Relaxed structures from a DFT study of a regular Si-Si bond near the interface of SiO2 on Si(001) (model 2)

They can include metastable forms and reference structures, such as a clean host or a free molecule. Learned potentials proposed many of the starting structures, and made any amorphous part.

A reaction's end (FH7O84Si167), relaxed in r2SCAN:
259
Lattice="12.1738 0 0 0 12.1738 0 0.0833 -0.0539 29.9199" pbc="T T T"
H 12.11 8.173 0.058
Si 9.059 6.948 0.212
Si 7.023 10.747 0.536
Si 4.1 5.24 0.667
O 7.84 7.932 0.661
Si 0.929 0.405 0.812
O 8.591 5.574 0.929
H 3.522 1.23 1.101
Si 10.055 3.005 1.089
O 3.841 6.789 1.057
Si 11.153 7.751 1.095
O 2.035 11.416 1.141
Si 4.907 1.757 1.213
Si 0.017 4.095 1.219
Si 10.901 11.641 1.253
Si 7.303 8.84 1.937
O 2.969 9.091 1.886
Si 6.135 0.049 2.21
Si 8.722 4.585 2.229
Si 1.123 2.329 2.296
Si 4.726 3.752 2.372
Si 3.524 7.641 2.414
Si 9.909 1.145 2.478
Si 12.04 6.062 2.466
Si 10.98 9.653 2.463
Si 2.5 10.558 2.454
Si 6.727 4.268 3.536
Si 5.573 7.993 3.502
Si 7.915 0.659 3.633
Si 9.017 9.186 3.617
Si 4.34 11.49 3.613
Si 2.945 2.997 3.681
Si 1.78 6.667 3.707
Si 10.258 5.451 3.821
Si 0.622 10.217 3.827
Si 11.635 1.805 3.872
Si 6.113 6.122 4.897
Si 3.663 1.155 4.978
Si 7.294 2.472 4.993
Si 9.62 7.345 5.041
Si 4.921 9.705 5.013
Si 8.474 10.991 5.013
Si 2.374 4.828 5.054
Si 0.033 12.099 5.129
Si 10.955 3.646 5.157
Si 1.201 8.421 5.166
Si 4.273 5.474 6.309
Si 1.878 0.553 6.419
Si 5.472 1.822 6.354
Si 9.097 3.025 6.43
Si 7.84 6.7 6.406
Si 11.479 7.882 6.43
Si 3.082 9.083 6.399
Si 6.687 10.351 6.4
Si 10.315 11.537 6.4
Si 0.597 4.258 6.489
Si 6.08 -0.001 7.737
Si 4.861 3.655 7.717
Si 3.657 7.265 7.746
Si 9.724 1.185 7.77
Si 1.226 2.383 7.776
Si 8.485 4.867 7.765
Si 12.118 6.082 7.814
Si 7.263 8.528 7.771
Si 10.908 9.724 7.776
Si 2.461 10.905 7.772
Si 7.908 0.56 9.115
Si 11.565 1.767 9.14
Si 3.041 3.035 9.113
Si 6.673 4.239 9.121
Si 1.803 6.714 9.118
Si 5.445 7.911 9.129
Si 9.09 9.116 9.136
Si 0.585 10.334 9.105
Si 4.274 11.553 9.112
Si 10.3 5.456 9.16
Si 3.642 1.187 10.469
Si 7.271 2.369 10.452
Si 10.928 3.6 10.477
Si 2.402 4.873 10.454
Si 6.082 6.092 10.466
Si 9.706 7.31 10.499
Si 1.179 8.541 10.492
Si 4.861 9.749 10.496
Si 8.52 10.935 10.521
Si 12.167 12.114 10.535
Si 5.462 1.75 11.833
Si 9.096 2.933 11.804
Si 0.57 4.274 11.822
Si 4.247 5.474 11.788
Si 2.995 9.208 11.827
Si 1.842 0.577 11.869
Si 7.889 6.712 11.853
Si 11.515 7.943 11.87
Si 6.692 10.339 11.868
Si 10.351 11.478 11.934
Si 1.222 2.448 13.143
Si 4.852 3.61 13.11
Si 8.445 4.783 13.069
Si 3.611 7.344 13.064
Si 9.711 1.145 13.241
Si 12.059 6.093 13.179
Si 7.34 8.562 13.255
Si 2.432 10.966 13.336
Si 6.034 12.117 13.268
Si 10.948 9.673 13.403
Si 1.787 6.762 14.384
Si 5.411 7.962 14.429
Si 11.59 1.843 14.493
Si 3.067 3.025 14.483
Si 6.66 4.197 14.46
Si 10.178 5.397 14.471
Si 7.868 0.514 14.611
Si 9.103 9.098 14.827
Si 0.621 10.386 14.77
Si 4.275 11.499 14.759
Si 2.51 4.97 15.66
Si 6.073 6.117 15.661
Si 10.96 3.66 15.839
Si 7.385 2.445 15.851
Si 9.096 6.921 15.916
H 11.091 7.351 15.912
Si 12.16 0.176 16.035
Si 3.67 1.288 15.962
Si 1.504 8.505 15.961
Si 4.984 9.585 16.111
Si 8.518 11.006 16.186
O 7.514 6.64 16.277
Si 0.638 4.539 16.988
Si 4.143 6.003 17.027
Si 11.998 7.459 17.1
Si 5.564 1.989 17.204
Si 9.335 2.624 17.198
Si 10.115 0.307 17.264
Si 3.416 8.276 17.31
Si 1.805 0.932 17.354
F 9.625 6.484 17.384
Si 6.826 9.973 17.561
O 0.226 5.994 17.681
O 5.313 3.331 18.091
H 2.172 11.977 18.247
O 6.024 0.85 18.26
O 11.3 8.313 18.266
Si 1.469 3.017 18.525
O 9.107 3.366 18.665
Si 4.273 4.402 18.715
O 3.1 8.565 18.903
Si 6.044 11.609 19.027
O 2.898 3.61 19.072
O 9.88 10.226 19.232
Si 7.337 8.401 19.375
Si 10.493 11.707 19.43
O 6.332 7.109 19.488
O 8.894 7.894 19.486
Si 10.298 8.696 19.46
O 4.553 11.362 19.628
O 0.472 2.932 19.8
O 12.071 11.716 19.863
O 4.9 4.96 20.095
Si 8.902 3.219 20.267
O 7.088 11.711 20.269
Si 3.017 8.346 20.508
O 7.88 2.003 20.55
Si 5.443 6.377 20.649
H 7.052 9.21 20.582
O 9.665 0.131 20.692
O 2.348 0.05 20.8
O 11.136 8.641 20.825
O 1.538 7.849 20.928
O 10.319 2.899 20.971
O 8.264 4.518 20.998
O 4.166 7.314 21.005
Si 3.673 11.29 20.978
Si 8.123 0.488 21.056
Si 11.902 2.758 21.215
O 3.247 9.76 21.24
Si 0.772 12.122 21.179
Si 0.101 7.884 21.672
O 0.183 1.32 21.791
O 11.751 6.363 21.784
O 6.345 6.013 21.949
O 4.576 11.754 22.226
O 0.142 3.85 22.312
Si 7.359 4.798 22.326
O 0.676 10.984 22.294
H 7.928 0.345 22.5
O 6.589 3.431 22.761
Si 12.028 5.293 22.95
O 0.143 8.621 23.125
Si 0.067 10.189 23.541
O 8.258 5.223 23.61
O 1.168 5.797 23.723
Si 4.61 0.021 23.775
O 4.974 1.588 23.779
O 10.725 10.719 23.776
O 10.826 5.32 24.013
Si 6.131 2.65 24.107
O 3.151 11.911 24.417
Si 9.45 4.788 24.623
O 5.722 11.402 24.623
O 9.586 3.172 24.723
O 7.359 1.855 24.82
O 8.219 10.642 24.764
O 0.979 10.463 24.859
O 3.249 5.199 25.017
O 5.61 6.358 24.956
O 6.334 8.882 24.95
Si 9.744 11.086 25.012
O 5.519 3.748 25.112
O 9.692 0.531 25.212
Si 1.666 5.398 25.192
Si 6.74 10.394 25.345
Si 8.865 1.911 25.43
Si 4.756 5.099 25.508
Si 2.394 10.966 25.482
O 0.981 3.973 25.603
Si 6.061 7.604 25.881
O 3.327 9.703 25.875
O 9.227 5.443 26.091
O 1.299 6.613 26.204
O 10.319 10.172 26.214
O 2.914 2.452 26.571
O 7.397 7.24 26.713
O 0.453 1.551 26.813
Si 1.377 2.908 26.767
O 4.876 7.915 26.938
O 2.145 11.743 26.875
O 8.794 2.225 27.012
O 6.682 10.542 26.977
O 4.737 5.174 27.125
H 3.624 2.657 27.189
Si 8.289 6.019 27.278
Si 3.742 8.999 27.283
O 12.028 8.499 27.495
Si 1.105 7.43 27.591
Si 11.132 9.868 27.566
Si 0.903 0.225 27.666
O 7.311 4.814 27.769
O 2.438 8.298 27.929
O 12.003 11.207 27.852
O 5.429 2.924 28.082
O 1.127 3.694 28.141
Si 5.774 4.515 28.159
O 5.51 0.3 28.257
O 4.421 10.064 28.312
Si 5.838 10.873 28.351
O 9.277 0.144 28.488
Si 8.882 1.716 28.527
O 9.157 6.591 28.526
O 0.93 6.281 28.74
O 10.002 9.779 28.752
Si 5.866 1.679 29.037
O 1.275 0.738 29.162
O 7.461 1.827 29.284
Si 1.309 4.784 29.299
O 9.884 2.639 29.397
O 5.492 5.127 29.62
Si 9.389 11.086 29.576
O 2.882 4.703 29.744

A reaction's end (FH7O84Si167), relaxed in r2SCAN:
259
Lattice="12.1738 0 0 0 12.1738 0 0.0833 -0.0539 29.9199" pbc="T T T"
H 12.125 8.182 0.058
Si 9.072 6.952 0.207
Si 7.025 10.747 0.533
Si 4.102 5.243 0.67
O 7.852 7.935 0.658
Si 0.93 0.407 0.821
O 8.606 5.578 0.926
H 3.521 1.228 1.119
Si 10.06 3.009 1.091
O 3.85 6.794 1.056
Si 11.165 7.757 1.091
O 2.04 11.42 1.143
Si 4.906 1.757 1.22
Si 0.023 4.097 1.221
Si 10.905 11.642 1.257
Si 7.313 8.842 1.934
O 2.98 9.097 1.884
Si 6.143 0.05 2.208
Si 8.731 4.591 2.228
Si 1.129 2.333 2.299
Si 4.731 3.754 2.372
Si 3.534 7.647 2.413
Si 9.916 1.149 2.479
Si 12.051 6.067 2.463
Si 10.989 9.655 2.464
Si 2.509 10.561 2.453
Si 6.735 4.27 3.53
Si 5.584 7.997 3.5
Si 7.925 0.659 3.632
Si 9.027 9.186 3.617
Si 4.35 11.492 3.612
Si 2.952 3.001 3.681
Si 1.791 6.673 3.704
Si 10.269 5.457 3.819
Si 0.631 10.22 3.827
Si 11.642 1.81 3.874
Si 6.125 6.123 4.891
Si 3.673 1.158 4.973
Si 7.304 2.475 4.986
Si 2.387 4.834 5.05
Si 9.633 7.348 5.041
Si 4.934 9.709 5.011
Si 8.486 10.991 5.013
Si 0.044 12.104 5.127
Si 10.967 3.653 5.155
Si 1.216 8.427 5.166
Si 5.483 1.825 6.346
Si 4.287 5.475 6.304
Si 1.89 0.558 6.415
Si 9.107 3.03 6.422
Si 7.851 6.699 6.4
Si 11.495 7.884 6.429
Si 3.099 9.089 6.4
Si 6.699 10.355 6.4
Si 10.33 11.536 6.4
Si 0.612 4.266 6.483
Si 6.091 0.007 7.734
Si 4.878 3.654 7.712
Si 3.675 7.266 7.74
Si 9.734 1.189 7.758
Si 1.246 2.394 7.767
Si 8.496 4.869 7.76
Si 12.137 6.085 7.814
Si 7.275 8.526 7.763
Si 10.932 9.724 7.777
Si 2.479 10.915 7.771
Si 7.916 0.578 9.107
Si 11.58 1.772 9.114
Si 3.063 3.033 9.111
Si 6.684 4.243 9.12
Si 1.828 6.71 9.116
Si 5.46 7.911 9.126
Si 9.104 9.115 9.12
Si 0.617 10.327 9.11
Si 4.288 11.568 9.116
Si 10.314 5.455 9.15
Si 3.663 1.199 10.489
Si 7.284 2.384 10.461
Si 10.94 3.593 10.46
Si 2.437 4.869 10.451
Si 6.095 6.093 10.47
Si 9.722 7.311 10.485
Si 1.222 8.53 10.501
Si 4.866 9.751 10.483
Si 8.522 10.94 10.486
Si 12.191 12.128 10.506
Si 9.113 2.952 11.809
Si 0.598 4.242 11.783
Si 4.269 5.477 11.809
Si 7.906 6.724 11.845
Si 11.54 7.932 11.847
Si 6.69 10.36 11.835
Si 1.855 0.561 11.871
Si 5.48 1.785 11.863
Si 3.041 9.183 11.858
Si 10.36 11.497 11.865
Si 1.243 2.435 13.137
Si 8.495 4.818 13.084
Si 12.119 6.063 13.123
Si 3.69 7.333 13.13
Si 9.706 1.127 13.206
Si 4.897 3.652 13.169
Si 7.346 8.593 13.213
Si 10.976 9.714 13.316
Si 2.428 10.939 13.344
Si 6.027 12.116 13.255
Si 11.592 1.787 14.448
Si 1.802 6.734 14.362
Si 3.079 3.029 14.497
Si 6.736 4.261 14.518
Si 10.267 5.416 14.457
Si 5.515 7.953 14.507
Si 7.863 0.501 14.588
Si 9.13 9.16 14.696
Si 4.263 11.495 14.746
Si 0.594 10.341 14.759
Si 2.551 4.985 15.675
Si 7.388 2.43 15.83
Si 10.954 3.589 15.777
Si 6.352 6.195 15.81
Si 9.397 7.105 15.855
Si 12.143 0.135 16.014
Si 3.664 1.276 15.962
Si 1.172 8.343 15.96
Si 4.86 9.565 16.112
Si 8.483 10.972 16.154
O 7.868 6.646 16.426
Si 0.62 4.464 16.912
Si 4.224 6.025 17.03
Si 11.487 7.303 17.099
Si 10.097 0.259 17.244
Si 5.567 1.981 17.195
Si 9.327 2.569 17.176
Si 1.789 0.897 17.339
Si 3.217 8.218 17.29
Si 6.746 9.947 17.543
O 12.113 5.839 17.604
O 5.308 3.322 18.081
O 6.046 0.843 18.244
H 2.156 11.94 18.229
Si 1.451 2.989 18.495
O 11.34 8.066 18.518
O 9.049 3.286 18.635
Si 4.261 4.392 18.699
H 11.235 5.476 18.931
O 2.999 8.527 18.892
O 2.878 3.599 19.026
Si 6.027 11.603 19.015
O 9.929 10.156 19.146
O 8.833 7.861 19.431
Si 7.276 8.383 19.354
Si 10.488 11.652 19.409
O 6.258 7.103 19.484
F 10.61 5.354 19.634
Si 10.252 8.637 19.551
O 4.529 11.383 19.608
O 0.439 2.94 19.757
O 12.058 11.694 19.866
O 4.86 4.932 20.1
Si 8.882 3.19 20.247
O 7.06 11.678 20.263
Si 2.945 8.337 20.505
O 7.867 1.964 20.551
H 7.029 9.192 20.569
O 9.634 0.042 20.666
Si 5.381 6.359 20.651
O 2.333 0.044 20.782
Si 8.109 0.449 21.046
O 10.284 2.819 20.955
O 8.221 4.482 20.972
O 4.081 7.276 20.991
O 1.45 7.918 20.951
O 10.995 8.689 20.975
Si 3.657 11.287 20.962
Si 11.871 2.766 21.178
O 3.248 9.751 21.208
Si 0.76 12.128 21.173
Si 12.208 7.939 21.744
O 0.19 1.341 21.762
O 6.311 5.999 21.935
O 11.713 6.423 21.87
O 4.552 11.743 22.219
O 0.099 3.88 22.256
Si 7.343 4.791 22.307
O 0.675 11.013 22.314
H 7.924 0.298 22.492
O 6.58 3.431 22.774
Si 12.014 5.296 22.961
O 0.14 8.668 23.195
O 8.268 5.235 23.569
Si 12.233 10.242 23.574
O 1.178 5.761 23.719
Si 4.599 0.018 23.765
O 4.962 1.584 23.762
O 10.717 10.772 23.789
Si 6.115 2.644 24.11
O 10.838 5.287 24.053
O 3.147 11.924 24.427
Si 9.43 4.79 24.614
O 5.713 11.394 24.607
O 9.538 3.175 24.728
O 7.329 1.838 24.835
O 8.211 10.644 24.767
O 6.331 8.877 24.949
O 0.96 10.525 24.896
O 3.254 5.213 25.032
O 5.629 6.345 24.967
Si 9.73 11.102 25.027
O 5.502 3.735 25.122
O 9.668 0.541 25.248
Si 1.667 5.388 25.195
Si 6.73 10.393 25.339
Si 8.831 1.916 25.447
Si 4.759 5.096 25.519
Si 2.394 10.989 25.501
O 0.993 3.96 25.61
Si 6.057 7.604 25.886
O 3.314 9.71 25.875
O 9.194 5.46 26.073
O 1.284 6.606 26.199
O 10.312 10.177 26.219
O 2.923 2.439 26.588
O 7.384 7.258 26.741
O 0.459 1.545 26.817
Si 1.386 2.899 26.776
O 4.857 7.911 26.925
O 2.169 11.753 26.905
O 8.761 2.239 27.028
O 6.669 10.545 26.97
O 4.74 5.171 27.136
H 3.636 2.664 27.195
Si 8.283 6.03 27.28
Si 3.731 8.999 27.279
O 12.019 8.495 27.491
Si 1.095 7.425 27.585
Si 11.132 9.869 27.565
Si 0.909 0.225 27.677
O 7.315 4.821 27.78
O 2.426 8.296 27.924
O 12.014 11.201 27.852
O 5.442 2.922 28.089
O 1.13 3.688 28.148
Si 5.781 4.514 28.168
O 5.505 0.297 28.263
O 4.417 10.056 28.312
Si 5.831 10.87 28.348
O 9.286 0.151 28.49
Si 8.875 1.719 28.537
O 9.168 6.595 28.521
O 0.925 6.278 28.736
O 10.006 9.783 28.755
Si 5.866 1.674 29.045
O 1.267 0.745 29.173
O 7.46 1.812 29.308
Si 1.311 4.784 29.299
O 9.879 2.646 29.401
O 5.498 5.124 29.629
Si 9.393 11.09 29.576
O 2.884 4.709 29.746

A reaction's end (FH7O84Si167), relaxed in r2SCAN:
259
Lattice="12.1738 0 0 0 12.1738 0 0.0833 -0.0539 29.9199" pbc="T T T"
H 12.103 8.187 0.051
Si 9.05 6.961 0.205
Si 7.018 10.758 0.537
Si 4.093 5.255 0.661
O 7.832 7.944 0.657
Si 0.916 0.422 0.819
O 8.582 5.585 0.921
H 3.505 1.243 1.107
Si 10.042 3.021 1.087
O 3.843 6.805 1.052
Si 11.144 7.766 1.087
O 2.024 11.432 1.138
Si 4.891 1.768 1.212
Si 0.006 4.108 1.213
Si 10.892 11.655 1.259
Si 7.295 8.851 1.936
O 2.964 9.107 1.878
Si 6.124 0.061 2.207
Si 8.712 4.601 2.225
Si 1.111 2.347 2.297
Si 4.717 3.766 2.365
Si 3.518 7.657 2.408
Si 2.491 10.571 2.448
Si 9.893 1.162 2.474
Si 12.032 6.077 2.458
Si 10.97 9.664 2.461
Si 6.716 4.283 3.531
Si 5.564 8.008 3.503
Si 7.902 0.673 3.631
Si 9.007 9.198 3.617
Si 4.329 11.504 3.61
Si 2.936 3.015 3.675
Si 1.773 6.683 3.697
Si 10.248 5.47 3.814
Si 0.613 10.23 3.821
Si 11.617 1.826 3.866
Si 6.103 6.134 4.897
Si 3.651 1.171 4.97
Si 7.28 2.488 4.988
Si 2.367 4.846 5.046
Si 9.61 7.359 5.04
Si 4.912 9.722 5.013
Si 8.461 11.004 5.012
Si 0.017 12.117 5.114
Si 10.943 3.667 5.152
Si 1.194 8.435 5.16
Si 5.457 1.838 6.348
Si 4.263 5.482 6.31
Si 1.858 0.575 6.402
Si 9.084 3.046 6.421
Si 7.829 6.715 6.405
Si 11.472 7.895 6.425
Si 3.074 9.097 6.395
Si 6.676 10.372 6.405
Si 10.307 11.55 6.391
Si 0.589 4.28 6.478
Si 6.068 0.026 7.741
Si 4.847 3.659 7.724
Si 3.649 7.274 7.742
Si 2.438 10.928 7.749
Si 9.718 1.204 7.751
Si 1.219 2.408 7.763
Si 8.47 4.882 7.764
Si 12.11 6.096 7.811
Si 7.249 8.544 7.771
Si 10.902 9.738 7.767
Si 7.907 0.601 9.105
Si 11.558 1.791 9.115
Si 3.025 3.037 9.124
Si 6.658 4.252 9.126
Si 1.799 6.719 9.116
Si 5.431 7.921 9.129
Si 9.082 9.137 9.124
Si 0.581 10.341 9.097
Si 4.237 11.584 9.092
Si 10.291 5.468 9.153
Si 3.623 1.191 10.495
Si 7.288 2.402 10.471
Si 10.92 3.609 10.47
Si 2.397 4.88 10.46
Si 6.062 6.099 10.476
Si 9.692 7.325 10.482
Si 1.176 8.543 10.489
Si 4.799 9.772 10.455
Si 8.505 10.968 10.492
Si 12.169 12.141 10.499
Si 5.47 1.773 11.827
Si 9.108 2.995 11.846
Si 0.564 4.259 11.811
Si 4.231 5.48 11.813
Si 7.879 6.735 11.844
Si 11.507 7.942 11.848
Si 2.983 9.191 11.85
Si 6.622 10.399 11.775
Si 1.817 0.541 11.897
Si 10.35 11.541 11.876
Si 1.229 2.435 13.144
Si 4.904 3.63 13.121
Si 8.509 4.87 13.14
Si 3.6 7.338 13.12
Si 7.226 8.626 13.124
Si 9.725 1.175 13.245
Si 12.06 6.082 13.155
Si 6.007 12.124 13.247
Si 10.925 9.728 13.3
Si 2.376 10.902 13.392
Si 3.121 2.962 14.449
Si 1.755 6.688 14.4
Si 11.608 1.861 14.525
Si 6.706 4.262 14.494
Si 5.423 7.96 14.458
Si 7.849 0.54 14.576
Si 10.246 5.517 14.581
Si 8.98 9.261 14.551
Si 0.517 10.273 14.821
Si 4.257 11.468 14.752
Si 2.618 4.902 15.605
Si 6.202 6.182 15.745
Si 7.426 2.468 15.817
Si 9.124 7.283 15.774
Si 11.045 3.707 15.905
Si 12.148 0.129 16.029
Si 3.7 1.248 15.97
Si 1.107 8.23 16.061
Si 4.846 9.536 16.124
Si 8.455 11.01 16.127
O 7.672 6.711 16.359
H 9.807 7.9 16.937
Si 0.887 4.339 17.028
Si 4.183 5.979 17.027
Si 10.09 0.285 17.235
Si 5.627 1.978 17.184
Si 9.368 2.621 17.186
Si 3.199 8.178 17.305
Si 1.859 0.73 17.365
F 10.652 5.945 17.524
Si 6.761 9.933 17.537
Si 11.961 6.905 17.625
O 0.852 5.734 17.983
O 5.422 3.336 18.061
H 2.249 11.686 18.123
O 6.099 0.839 18.237
Si 1.614 2.777 18.55
O 9.064 3.32 18.659
Si 4.323 4.341 18.699
O 11.579 7.816 18.879
O 2.978 8.486 18.91
O 10.249 10.066 18.968
Si 6.04 11.596 19.003
O 3.031 3.422 19.072
Si 10.577 11.609 19.349
Si 7.36 8.393 19.367
O 6.343 7.11 19.492
O 8.933 7.905 19.496
Si 10.39 8.608 19.625
O 4.54 11.417 19.602
O 0.58 2.837 19.801
O 12.126 11.765 19.851
O 4.917 4.939 20.077
Si 8.928 3.138 20.262
O 7.064 11.645 20.261
Si 2.973 8.326 20.525
O 7.97 1.882 20.581
Si 5.437 6.363 20.634
H 7.094 9.201 20.578
O 9.658 12.03 20.62
O 2.366 0.051 20.829
O 10.378 2.811 20.887
Si 8.169 0.346 21.039
O 8.294 4.432 21.007
O 4.134 7.275 20.982
O 1.491 7.932 21.041
Si 3.693 11.291 20.97
O 11.01 8.784 21.104
Si 11.953 2.728 21.191
O 3.3 9.75 21.196
Si 0.791 12.121 21.203
O 0.212 1.314 21.844
O 11.703 6.433 21.831
Si 12.232 7.959 21.802
O 6.364 5.988 21.917
O 0.129 3.892 22.235
O 4.596 11.73 22.228
Si 7.37 4.769 22.309
O 0.677 10.959 22.296
H 8.008 0.189 22.486
O 6.585 3.414 22.748
Si 12.015 5.306 22.934
O 0.165 8.644 23.277
O 8.261 5.213 23.592
Si 0.067 10.234 23.592
O 1.164 5.789 23.705
Si 4.615 0.021 23.77
O 4.965 1.59 23.761
O 10.725 10.775 23.791
O 10.831 5.288 24.017
Si 6.12 2.648 24.098
O 3.157 11.928 24.42
Si 9.442 4.784 24.621
O 5.725 11.415 24.633
O 9.566 3.17 24.736
O 7.34 1.851 24.82
O 8.216 10.641 24.771
O 5.606 6.362 24.948
O 6.323 8.89 24.945
O 0.962 10.563 24.906
O 3.243 5.211 25.006
Si 9.735 11.102 25.028
O 5.51 3.753 25.096
O 9.67 0.541 25.249
Si 1.659 5.404 25.179
Si 6.736 10.399 25.349
Si 8.837 1.917 25.446
Si 4.749 5.104 25.498
Si 2.402 11.01 25.508
O 0.975 3.98 25.594
Si 6.05 7.61 25.873
O 3.312 9.724 25.882
O 9.215 5.457 26.079
O 1.29 6.62 26.19
O 10.315 10.179 26.22
O 2.918 2.48 26.551
O 7.385 7.251 26.71
O 0.458 1.559 26.808
Si 1.377 2.919 26.759
O 4.859 7.918 26.923
O 2.182 11.783 26.909
O 8.751 2.241 27.024
O 6.678 10.542 26.981
O 4.731 5.174 27.115
H 3.621 2.651 27.187
Si 8.28 6.03 27.271
Si 3.733 9.006 27.281
O 12.023 8.505 27.489
Si 1.096 7.434 27.58
Si 11.136 9.879 27.567
Si 0.909 0.242 27.673
O 7.305 4.824 27.763
O 12.02 11.212 27.844
O 2.429 8.3 27.924
O 5.431 2.927 28.078
O 1.128 3.702 28.135
Si 5.769 4.52 28.152
O 5.502 0.302 28.256
O 4.418 10.061 28.316
Si 5.833 10.875 28.354
O 9.278 0.16 28.49
Si 8.865 1.727 28.536
O 9.148 6.604 28.518
O 0.917 6.287 28.728
O 10.009 9.796 28.756
Si 5.856 1.681 29.039
O 1.255 0.764 29.171
O 7.449 1.822 29.305
Si 1.3 4.793 29.292
O 9.866 2.66 29.395
O 5.483 5.135 29.61
Si 9.387 11.1 29.577
O 2.872 4.721 29.743
